Task: estimate the optB88-vdW result for 3R-WSe₂ (+0.5% biaxial strain in the (0001) plane).
Answer: energy relative to the unstrained cell 0.675 meV/atom and mean in-plane stress, positive in tension 0.979 GPa

Q: What does r²SCAN give for SnGe4SSe4 (R3m) (-1% uniaxial strain along [0001])?
A: The energy relative to the unstrained cell is 0.106 meV/atom and the uniaxial stress, positive in tension is -0.148 GPa.

Q: What does PET-OMat-S (machine-learned potential) give for Pd₂In₃ (P3̄m1) (-2.4% biaxial strain in the (0001) plane, other dimensions held)?
A: The energy relative to the unstrained cell is 14.77 meV/atom and the mean in-plane stress, positive in tension is -5.086 GPa.

Q: What does PBEsol give for LaBiO₂Se (P2₁/m) (-1.5% uniaxial strain along [001])?
A: The energy relative to the unstrained cell is 1.586 meV/atom and the uniaxial stress, positive in tension is -1.628 GPa.